DFT results

Q: What does a collision-limit estimate on r²SCAN-D4//PBE0-D3(BJ) give for the gas-phase reaction GeMe3(SH) → GeMe3 + SH (remark: not checked against measurements)?
A: The log10 of the upper-bound first-order rate constant (s⁻¹) in the high-pressure limit at 200 °C is -19.9, the log10 of the upper-bound first-order rate constant (s⁻¹) in the high-pressure limit at 300 °C is -13.4 and the log10 of the upper-bound first-order rate constant (s⁻¹) in the high-pressure limit at 400 °C is -8.9.

Task: estimate the optB88-vdW//r²SCAN+rVV10 result for an inhibitor layer of pyridine (bound by pyridine → pyridine*) on hydroxylated monoclinic ZrO2(-111), with 4.5 bridging OH per nm² (1.33 nm² cell) (remark: r2SCAN+rVV10 missed its lab check on layers' densities and losses; this layer may not form).
Answer: mean reaction energy of the molecules added between 0 and 0.8 per nm² -1.19 eV, mean reaction energy of the molecules added between 0.8 and 1.5 per nm² -1.28 eV, mean reaction energy of the molecules added between 1.5 and 2.3 per nm² -1.25 eV, mean reaction energy of the molecules added between 2.3 and 3 per nm² -1.32 eV, mean reaction energy of the molecules added between 3 and 3.8 per nm² -1.13 eV and mean reaction energy of the molecules added between 3.8 and 4.5 per nm² -0.72 eV

Task: estimate the r²SCAN+rVV10 result for a shorted capacitor of tetragonal (P4mm) BaTiO3 (001) between Rh(001) electrodes (17 cation planes thick, ending in BaO, fcc Rh strained to fit the film, abrupt single-domain model, planes counted from the interface that the polarization points away from) (remark: not checked against measurements).
Answer: Bader charge averaged over the cations in cation plane 7 1.56 e, Bader charge averaged over the cations in cation plane 8 2.28 e, Bader charge averaged over the cations in cation plane 9 1.56 e, Bader charge averaged over the cations in cation plane 10 2.28 e, Bader charge averaged over the cations in cation plane 11 1.56 e and Bader charge averaged over the cations in cation plane 12 2.28 e

Q: What does r²SCAN give for W_i in indium gallium zinc oxide (ZnInGaO4) (R3m) (remark: the guest may have taken a host atom's site; this charge state isn't settled)?
A: The Bader charge of the W atom in charge state +6 is 3.05 e, the Bader charge of the W atom in charge state +5 is 2.74 e and the Bader charge of the W atom in charge state +4 is 2.64 e.

Q: What does optB88-vdW//rev-vdW-DF2 give for SiHF adsorbed on Ru/Si-terminated CsCl-type RuSi(110) (remark: the same calculation in rev-vdW-DF2 missed its lab check)?
A: The reaction energy to form it from the gases HF, SiH4 and H2 is -2.02 eV.

Task: estimate the r²SCAN+rVV10 result for a freestanding (001)-oriented monoclinic HfO2 (P21/c) thin film with a thickness of 6 cation layers (with 1 × (3 O replaced by 2 N) on each face per 26 Å² cell) (remark: not checked against measurements; the k-mesh can miss a band edge).
Answer: EA (bulk band edge, mean of both faces) 3.54 eV

Task: estimate the r²SCAN result for an In atom (bonded to 5 O and 1 H; to 6 O without the defect; 1.85 Å from the defect) at an O vacancy holding two H (charge 0; as two H on metals; the missing O was bonded to 1 In and 2 Ga; nearest metals Ga at 1.8 Å, In at 2.1 Å, Ga at 2.5 Å, Zn at 3.3 Å and Ga at 3.4 Å) in amorphous oxide with a metal composition of In:Ga:Zn = 2:3:1 (remark: not checked against measurements; a learned potential made the glass; with the core hole its sign may differ).
Answer: initial-state contribution to the In 1s binding energy shift from the average over In atoms in the defect-free film 0.30 eV and initial-state indium 1s core-electron binding energy minus that of the same atom without the defect 0.27 eV

Task: estimate the B3LYP-D4/C-PCM with no outer waters result for aqueous [Bi(C4H4O6)(H2O)5]⁺ (distorted pentagonal bipyramidal, singlet, ligand bound by 1 alcohol O and 1 carboxyl O, protonated at alcohol O and carboxyl O; ligand, in any protonation state: L-tartrate).
Answer: largest harmonic wavenumber 3831 1/cm

Q: What does ωB97M-V//PBE0-D3(BJ) give for the gas-phase reaction BH3 + HF → BH2F + H2?
A: The reaction enthalpy ΔHr at T = 298 K is -136.0 kJ/mol, the ΔG (298 K, 1 bar) is -133 kJ/mol, the ΔG (500 K, 1 bar) is -132 kJ/mol and the ΔG (700 K, 1 bar) is -130 kJ/mol.

Task: estimate the transition-state theory on ωB97M-V//r²SCAN+rVV10 result for the reaction O-H* + MoF6 → O-MoF5* + HF (with that O pulled off the surface in the product's settled form) on amorphous TiO2 film surface with an areal OH density of 4.1/nm² (1.46 nm² cell, gas at 10 Pa) (remark: r2SCAN+rVV10 missed its lab check on sticking probabilities; a higher saddle may lie on the way; an unconfirmed saddle; one patch of a glass that a learned potential made; with estimated vibrations).
Answer: Arrhenius parameter Ea for the rate constant from the adsorbed state at 250 °C 0.57 eV, decadic logarithm of the rate coefficient in s⁻¹ for reaction out of the adsorbed state at 250 °C 8.7, log10 of the rate constant of the reverse reaction in s⁻¹ at 250 °C 10.9 and log10 of the reactive sticking coefficient at 250 °C -1.4

Task: estimate the r²SCAN+rVV10//rev-vdW-DF2 result for the reaction cyclo[CCHCHCHCHCH]* → cyclo[CCCHCHCHCH]* + H* on Si-terminated hexagonal MoSi2(10-11) (remark: not checked against measurements).
Answer: surface reaction energy ΔE, each adsorbate in its own cell -0.58 eV

Task: estimate the GGA-PBEsol result for perovskite SrTiO3 with 1 Sr replaced by La and 1 Ti by Al in a supercell of 4 formula units (lowest arrangement found, (001) film clamped to the lattice of LaNiO3, space group P2) (remark: not checked against measurements; for one orientation of the dopants).
Answer: strain energy relative to the unstrained cell 19.7 meV per formula unit, average biaxial stress (+ tensile, − compressive) -4.4 GPa and applied biaxial strain (positive for tension) -1.66 %

Task: estimate the r²SCAN ΔSCF on r²SCAN+rVV10 geometries result for a C atom (bonded to H, 2 C and Hf; C-C 1.42 Å, C-Hf 2.50 Å; one of 4 alike) of gaseous methoxo(methyl)bis(methylcyclopentadienyl)hafnium (Hf(MeCp)2Me(OMe)) (isolated molecule) (remark: its lab check passed, but lacked some of these elements).
Answer: C 1s CEBE (vs. vacuum, calibrated to one measured line) 289.75 eV, carbon 1s core-electron binding energy shift (ΔCEBE) from C bonded to 4 H in gaseous CH4 -1.09 eV, C 1s initial-state shift vs. C bound to 4 H in CH4(g) 0.64 eV and final-state contribution to the C 1s core-level shift relative to C bonded to 4 H in gas-phase CH4 -1.73 eV

Q: What does r²SCAN+rVV10 give for a free-standing (010) film of 6 cation layers cut from polar orthorhombic (Pca21) Hf0.5Zr0.5O2 (polar axis c, Hf and Zr in alternate planes, at -3% biaxial strain, bare) (remark: not checked against measurements; the k-mesh can miss a band edge)?
A: The EA (bulk band edge, mean of both faces) is 3.32 eV.

Task: estimate the transition-state theory on r²SCAN+rVV10 with RPBE's prefactor result for a single Mo adatom on the Co(0001) surface whose outermost layer is one-quarter Ge (remark: not checked against measurements; functionals disagree on its spin; the added element's arrangement is assumed; the prefactor is assumed, and may be tenfold off).
Answer: surface exchange rate per path for the adatom at 25 °C 6800 s⁻¹, surface exchange rate per path for the adatom at 100 °C 350000 s⁻¹, surface exchange rate per path for the adatom at 250 °C 3.1e+07 s⁻¹ and surface exchange rate per path for the adatom at 400 °C 3.8e+08 s⁻¹

Q: What does r²SCAN on r²SCAN+rVV10 geometries give for a free-standing wurtzite (P6_3mc) ZnO(10-10) slab with 6 cation layers (2×1 cell, with 1 × (O replaced by 2 F) on each face per 34 Å² cell) (remark: not checked against measurements)?
A: The surface energy γ (mean of both faces, relative to the crystal and free HF and H2O at 0 K) is 0.3 J m⁻², the energy relative to the bulk wurtzite (P63mc) phase and free HF and H2O at 0 K is 56.0 meV per cation, the ΔE_rxn per O exchanged for 2 F (clean-slab reference, HF consumed, H2O formed, negative if favored) is -1.671 eV and the magnitude of the vacuum-level step across the film is 0.01 eV.

Task: estimate the optB88-vdW//rev-vdW-DF2 result for the reaction Al(C2H5)3* + ScI3* → Al(C2H5)3I* + ScI2* on Al/Sc-terminated Al3Sc(111) (remark: the same calculation in rev-vdW-DF2 missed its lab check).
Answer: reaction barrier referenced to the separately adsorbed reactants 1.29 eV

Task: estimate the r²SCAN result for an O atom (bonded to 2 In and 1 Zn; 3.11 Å from the defect) at an O vacancy (charge +2; the missing O was bonded to 2 In and 2 Zn; nearest metals In at 2.0 Å, Zn at 2.4 Å, In at 2.7 Å, Zn at 2.8 Å and In at 3.4 Å) in amorphous In-Ga-Zn oxide (In:Ga:Zn = 4:1:1) (remark: not checked against measurements; a learned potential made the glass; includes a lasting rearrangement of the glass; without the cell's charged background, about 0.2 eV higher per unit of positive charge; with the core hole its sign may differ).
Answer: initial-state contribution to the O 1s binding energy shift from the average over O atoms in the defect-free film 0.54 eV and initial-state oxygen 1s core-electron binding energy minus that of the same atom without the defect 0.33 eV

Q: What does r²SCAN+rVV10 give for a surface O atom (bonded to Si, and to Si of the adsorbate; 0.4 Å below the adsorbate-free surface's top heavy atom) beside the adsorbed product of the step O-Si(nPr)Cl2* + H2O → O-Si(nPr)Cl(OH)* + HCl (earlier: Si(nPr)Cl3 binds at O-H and loses Cl as HCl) on silanol-terminated SiO2 (α-cristobalite, (101) face) with 4.9 single ≡Si–OH sites per nm² (coverage 0.61 per nm²) (remark: the product may have lower forms)?
A: The internuclear distance of the oxygen-silicon bond is 1.61 Å and the distance from surface O to the bonded Si atom of the adsorbate is 1.62 Å.

Q: What does r²SCAN give for cleavage through a sheet of Ge on Si sites in the (110) plane of silicon (Si) (Fd-3m) (1.19 Ge per nm² or 1 per 4 primitive cells of the plane, neutral cell, cut between atomic planes 1.92 Å apart, with Ge in the crystal before cleaving)?
A: The QTAIM atomic charge q(Ge) is -0.41 e, the minimum Ge-Si distance is 2.393 Å and the out-of-plane expansion at the sheet is 0.01 Å.

Task: estimate the r²SCAN+rVV10 result for monolayer SnSe (SnS type) (at +1% biaxial strain, in a form with the cell's two metals shifted opposite ways, on the polar form's lattice) (remark: not checked against measurements).
Answer: energy difference ΔE relative to the polar phase 72.70 meV per 4-atom cell

Q: What does HISS give for B_Si in 4H-silicon carbide (on the hexagonal site of Si, net spin 1 μB at charge 0 and 0 μB at charge -1) (remark: such values missed their lab check)?
A: The vertical emission energy for recombination of a conduction band electron with the defect in charge state 0 is 1.64 eV, the vertical excitation energy from the defect level to the CBM, initial charge state -1 is 3.62 eV, the vertical PL energy, valence band hole captured by the defect at q = -1 is 0.06 eV and the vertical photoionization energy for hole emission from charge state 0 is 2.05 eV.

Q: What does DFT-LDA give for perovskite (SrTiO3)_8 containing 7 substitutional Sn at Ti positions (one quasi-random cell, stress-free, space group P-1, pseudocubic axes a ≤ b ≤ c) (remark: the same calculation in PBEsol on the r2SCAN+rVV10 structure missed its lab check)?
A: The electronic dielectric constant along a is 4.48, the bb component of the electronic dielectric tensor is 4.49 and the optical dielectric constant along the c axis is 4.50.

Task: estimate the CCSD(T)//ωB97X-D3(BJ) result for gas-phase negative ion formation via e⁻ + IrHF → IrF + H⁻ (remark: not checked against measurements; includes a large, rough spin-orbit shift; a ground state's spin is unsure).
Answer: thermodynamic energy threshold E_thr at 0 K 2.22 eV